Relaxed structures from a DFT study of ZnO (P63mc); wurtzite structure, in tension along [10-11]

They can include metastable forms, forms that only their symmetry keeps from distorting, and reference structures, such as a clean host or a free molecule. Many lattices were held, and may come from another functional.

The crystal (ZnO), relaxed in r2SCAN with its tensile strain held at 1% and its other strains free:
{"group": "Cm", "cell": {"a": 5.633, "b": 3.229, "c": 5.228, "beta": 90.8}, "sites": [["O", "2a", 0.1651, 0.5, 0.8782], ["O", "2a", 0.3334, 0, 0.3782], ["Zn", "2a", 0.167, 0.5, 0.4988], ["Zn", "2a", 0.3344, 0, 0.9988]]}

The crystal (ZnO), relaxed in r2SCAN with its tensile strain held at 2.5% and its other strains free:
{"group": "Cm", "cell": {"a": 5.661, "b": 3.214, "c": 5.248, "beta": 92.02}, "sites": [["O", "2a", 0.1632, 0.5, 0.8776], ["O", "2a", 0.3331, 0, 0.3777], ["Zn", "2a", 0.1674, 0.5, 0.4993], ["Zn", "2a", 0.3363, 0, 0.9993]]}

The crystal (ZnO), relaxed in r2SCAN with its tensile strain held at 5% and its other strains free:
{"group": "Cm", "cell": {"a": 5.701, "b": 3.189, "c": 5.285, "beta": 94.07}, "sites": [["O", "2a", 0.1602, 0.5, 0.8766], ["O", "2a", 0.3322, 0, 0.3766], ["Zn", "2a", 0.1682, 0.5, 0.5004], ["Zn", "2a", 0.3394, 0, 0.0004]]}

The crystal (ZnO), relaxed in r2SCAN with its tensile strain held at 7.5% and its other strains free:
{"group": "Cm", "cell": {"a": 5.738, "b": 3.166, "c": 5.33, "beta": 96.11}, "sites": [["O", "2a", 0.1577, 0.5, 0.8751], ["O", "2a", 0.3309, 0, 0.3754], ["Zn", "2a", 0.1692, 0.5, 0.5016], ["Zn", "2a", 0.3421, 0, 0.0018]]}

The crystal (ZnO), relaxed in r2SCAN with its tensile strain held at 10% and its other strains free:
{"group": "Cm", "cell": {"a": 5.768, "b": 3.148, "c": 5.377, "beta": 98.21}, "sites": [["O", "2a", 0.1561, 0.5, 0.8737], ["O", "2a", 0.3288, 0, 0.3742], ["Zn", "2a", 0.17, 0.5, 0.5028], ["Zn", "2a", 0.3451, 0, 0.0033]]}

The crystal (ZnO), relaxed in r2SCAN with its tensile strain held at 12.5% and its other strains free:
{"group": "Cm", "cell": {"a": 5.789, "b": 3.136, "c": 5.431, "beta": 100.34}, "sites": [["O", "2a", 0.1557, 0.5, 0.8726], ["O", "2a", 0.3257, 0, 0.3728], ["Zn", "2a", 0.1703, 0.5, 0.5039], ["Zn", "2a", 0.3484, 0, 0.0047]]}

The crystal (ZnO), relaxed in r2SCAN with its tensile strain held at 15% and its other strains free:
{"group": "Cm", "cell": {"a": 5.8, "b": 3.123, "c": 5.5, "beta": 102.45}, "sites": [["O", "2a", 0.1551, 0.5, 0.8708], ["O", "2a", 0.3228, 0, 0.3712], ["Zn", "2a", 0.1717, 0.5, 0.5054], ["Zn", "2a", 0.3503, 0, 0.0067]]}

The crystal (ZnO), relaxed in r2SCAN with its tensile strain held at 17.5% and its other strains free:
{"group": "Cm", "cell": {"a": 5.797, "b": 3.118, "c": 5.569, "beta": 104.74}, "sites": [["O", "2a", 0.1563, 0.5, 0.8691], ["O", "2a", 0.3178, 0, 0.3693], ["Zn", "2a", 0.1728, 0.5, 0.507], ["Zn", "2a", 0.3531, 0, 0.0086]]}

The crystal (ZnO), relaxed in r2SCAN with its tensile strain held at 18.75% and its other strains free:
{"group": "Cm", "cell": {"a": 5.778, "b": 3.12, "c": 5.608, "beta": 106.08}, "sites": [["O", "2a", 0.1587, 0.5, 0.8683], ["O", "2a", 0.3126, 0, 0.3675], ["Zn", "2a", 0.1726, 0.5, 0.508], ["Zn", "2a", 0.3561, 0, 0.0102]]}

The crystal (ZnO), relaxed in r2SCAN with its tensile strain held at 20.62% and its other strains free:
{"group": "Cm", "cell": {"a": 5.73, "b": 3.127, "c": 5.67, "beta": 108.32}, "sites": [["O", "2a", 0.1652, 0.5, 0.8672], ["O", "2a", 0.3007, 0, 0.3639], ["Zn", "2a", 0.1708, 0.5, 0.5099], ["Zn", "2a", 0.3633, 0, 0.013]]}

The crystal (ZnO), relaxed in r2SCAN with its tensile strain held at 20% and its other strains free:
{"group": "Cm", "cell": {"a": 5.754, "b": 3.122, "c": 5.649, "beta": 107.47}, "sites": [["O", "2a", 0.1616, 0.5, 0.8675], ["O", "2a", 0.3065, 0, 0.3653], ["Zn", "2a", 0.1723, 0.5, 0.5092], ["Zn", "2a", 0.3596, 0, 0.012]]}

The crystal (ZnO), relaxed in PBEsol with its tensile strain held at 1% and its other strains free:
{"group": "Cm", "cell": {"a": 5.617, "b": 3.221, "c": 5.228, "beta": 90.81}, "sites": [["O", "2a", 0.1651, 0.5, 0.8777], ["O", "2a", 0.3333, 0, 0.3777], ["Zn", "2a", 0.1671, 0.5, 0.4993], ["Zn", "2a", 0.3345, 0, 0.9993]]}

The crystal (ZnO), relaxed in PBEsol with its tensile strain held at 2.5% and its other strains free:
{"group": "Cm", "cell": {"a": 5.646, "b": 3.205, "c": 5.246, "beta": 92.04}, "sites": [["O", "2a", 0.163, 0.5, 0.8772], ["O", "2a", 0.3332, 0, 0.3773], ["Zn", "2a", 0.1676, 0.5, 0.4997], ["Zn", "2a", 0.3363, 0, 0.9997]]}

The crystal (ZnO), relaxed in PBEsol with its tensile strain held at 5% and its other strains free:
{"group": "Cm", "cell": {"a": 5.689, "b": 3.181, "c": 5.281, "beta": 94.09}, "sites": [["O", "2a", 0.1601, 0.5, 0.8762], ["O", "2a", 0.3322, 0, 0.3764], ["Zn", "2a", 0.1683, 0.5, 0.5007], ["Zn", "2a", 0.3394, 0, 0.0007]]}

The crystal (ZnO), relaxed in PBEsol with its tensile strain held at 7.5% and its other strains free:
{"group": "Cm", "cell": {"a": 5.727, "b": 3.159, "c": 5.322, "beta": 96.15}, "sites": [["O", "2a", 0.1578, 0.5, 0.8751], ["O", "2a", 0.3308, 0, 0.3753], ["Zn", "2a", 0.169, 0.5, 0.5016], ["Zn", "2a", 0.3425, 0, 0.0019]]}

The crystal (ZnO), relaxed in PBEsol with its tensile strain held at 10% and its other strains free:
{"group": "Cm", "cell": {"a": 5.759, "b": 3.14, "c": 5.368, "beta": 98.23}, "sites": [["O", "2a", 0.1561, 0.5, 0.8738], ["O", "2a", 0.3288, 0, 0.3742], ["Zn", "2a", 0.1697, 0.5, 0.5028], ["Zn", "2a", 0.3454, 0, 0.0033]]}

The crystal (ZnO), relaxed in PBEsol with its tensile strain held at 12.5% and its other strains free:
{"group": "Cm", "cell": {"a": 5.785, "b": 3.125, "c": 5.42, "beta": 100.33}, "sites": [["O", "2a", 0.1548, 0.5, 0.8725], ["O", "2a", 0.3266, 0, 0.3729], ["Zn", "2a", 0.1707, 0.5, 0.5039], ["Zn", "2a", 0.3479, 0, 0.0047]]}

The crystal (ZnO), relaxed in PBEsol with its tensile strain held at 15% and its other strains free:
{"group": "Cm", "cell": {"a": 5.8, "b": 3.115, "c": 5.482, "beta": 102.46}, "sites": [["O", "2a", 0.1545, 0.5, 0.871], ["O", "2a", 0.3234, 0, 0.3715], ["Zn", "2a", 0.1717, 0.5, 0.5051], ["Zn", "2a", 0.3503, 0, 0.0064]]}

The crystal (ZnO), relaxed in PBEsol with its tensile strain held at 17.5% and its other strains free:
{"group": "Cm", "cell": {"a": 5.803, "b": 3.11, "c": 5.55, "beta": 104.7}, "sites": [["O", "2a", 0.1554, 0.5, 0.8695], ["O", "2a", 0.3191, 0, 0.37], ["Zn", "2a", 0.1728, 0.5, 0.5064], ["Zn", "2a", 0.3527, 0, 0.0082]]}

The crystal (ZnO), relaxed in PBEsol with its tensile strain held at 20.31% and its other strains free:
{"group": "Cm", "cell": {"a": 5.75, "b": 3.121, "c": 5.635, "beta": 107.89}, "sites": [["O", "2a", 0.1647, 0.5, 0.8682], ["O", "2a", 0.3033, 0, 0.3659], ["Zn", "2a", 0.1699, 0.5, 0.5083], ["Zn", "2a", 0.3622, 0, 0.0116]]}

The crystal (ZnO), relaxed in PBEsol with its tensile strain held at 20% and its other strains free:
{"group": "Cm", "cell": {"a": 5.751, "b": 3.118, "c": 5.625, "beta": 107.61}, "sites": [["O", "2a", 0.1632, 0.5, 0.8685], ["O", "2a", 0.3044, 0, 0.3657], ["Zn", "2a", 0.17, 0.5, 0.5082], ["Zn", "2a", 0.3624, 0, 0.0116]]}

The crystal (ZnO), relaxed in PBEsol with its tensile strain held at 19.3% and its other strains free:
{"group": "Cm", "cell": {"a": 5.777, "b": 3.115, "c": 5.603, "beta": 106.65}, "sites": [["O", "2a", 0.1599, 0.5, 0.8686], ["O", "2a", 0.3106, 0, 0.3676], ["Zn", "2a", 0.1716, 0.5, 0.5075], ["Zn", "2a", 0.3579, 0, 0.0103]]}

The crystal (ZnO), relaxed in RPBE with its tensile strain held at 1% and its other strains free:
{"group": "Cm", "cell": {"a": 5.771, "b": 3.31, "c": 5.369, "beta": 90.79}, "sites": [["O", "2a", 0.1653, 0.5, 0.8779], ["O", "2a", 0.3334, 0, 0.3779], ["Zn", "2a", 0.167, 0.5, 0.4991], ["Zn", "2a", 0.3343, 0, 0.9991]]}

The crystal (ZnO), relaxed in RPBE with its tensile strain held at 2.5% and its other strains free:
{"group": "Cm", "cell": {"a": 5.802, "b": 3.296, "c": 5.389, "beta": 91.99}, "sites": [["O", "2a", 0.1634, 0.5, 0.8775], ["O", "2a", 0.3334, 0, 0.3776], ["Zn", "2a", 0.1675, 0.5, 0.4994], ["Zn", "2a", 0.3357, 0, 0.9995]]}

The crystal (ZnO), relaxed in RPBE with its tensile strain held at 5% and its other strains free:
{"group": "Cm", "cell": {"a": 5.85, "b": 3.274, "c": 5.428, "beta": 93.96}, "sites": [["O", "2a", 0.1608, 0.5, 0.8766], ["O", "2a", 0.3328, 0, 0.3769], ["Zn", "2a", 0.1682, 0.5, 0.5002], ["Zn", "2a", 0.3381, 0, 0.0003]]}

The crystal (ZnO), relaxed in RPBE with its tensile strain held at 7.5% and its other strains free:
{"group": "Cm", "cell": {"a": 5.892, "b": 3.254, "c": 5.475, "beta": 95.92}, "sites": [["O", "2a", 0.1591, 0.5, 0.8756], ["O", "2a", 0.3317, 0, 0.3761], ["Zn", "2a", 0.1688, 0.5, 0.501], ["Zn", "2a", 0.3404, 0, 0.0013]]}

The crystal (ZnO), relaxed in RPBE with its tensile strain held at 10% and its other strains free:
{"group": "Cm", "cell": {"a": 5.928, "b": 3.238, "c": 5.527, "beta": 97.91}, "sites": [["O", "2a", 0.1576, 0.5, 0.8745], ["O", "2a", 0.3308, 0, 0.3753], ["Zn", "2a", 0.1699, 0.5, 0.5018], ["Zn", "2a", 0.3417, 0, 0.0024]]}

The crystal (ZnO), relaxed in RPBE with its tensile strain held at 12.5% and its other strains free:
{"group": "Cm", "cell": {"a": 5.959, "b": 3.225, "c": 5.587, "beta": 99.87}, "sites": [["O", "2a", 0.157, 0.5, 0.8731], ["O", "2a", 0.3293, 0, 0.3746], ["Zn", "2a", 0.171, 0.5, 0.5027], ["Zn", "2a", 0.3427, 0, 0.0036]]}

The crystal (ZnO), relaxed in RPBE with its tensile strain held at 15% and its other strains free:
{"group": "Cm", "cell": {"a": 5.984, "b": 3.218, "c": 5.651, "beta": 101.87}, "sites": [["O", "2a", 0.1574, 0.5, 0.8717], ["O", "2a", 0.3274, 0, 0.3741], ["Zn", "2a", 0.1724, 0.5, 0.5034], ["Zn", "2a", 0.3428, 0, 0.0048]]}

The crystal (ZnO), relaxed in RPBE with its tensile strain held at 17.5% and its other strains free:
{"group": "Cm", "cell": {"a": 6.022, "b": 3.228, "c": 5.715, "beta": 103.71}, "sites": [["O", "2a", 0.1634, 0.5, 0.8666], ["O", "2a", 0.327, 0, 0.3738], ["Zn", "2a", 0.1765, 0.5, 0.5046], ["Zn", "2a", 0.3331, 0, 0.009]]}

The crystal (ZnO), relaxed in RPBE with its tensile strain held at 16.25% and its other strains free:
{"group": "Cm", "cell": {"a": 6.0, "b": 3.219, "c": 5.685, "beta": 102.81}, "sites": [["O", "2a", 0.159, 0.5, 0.8702], ["O", "2a", 0.3269, 0, 0.374], ["Zn", "2a", 0.1737, 0.5, 0.5038], ["Zn", "2a", 0.3405, 0, 0.006]]}
